DFT results

As measured, SiO2 (amorphous) has an electron mass of 0.5 m_e (film, tunnelling effective mass, thermally grown thin oxide, Fowler-Nordheim tunnelling). We ran GLLB-SC on SiO2 (space group C2/c) and found that its mean electron mass is 0.59 m_e.
We ran optB86b-vdW on Au4Ga4S3Se5 (space group P3m1) and found that its density of states within about 0.4 eV of the Fermi level is 0.489 states/eV per atom.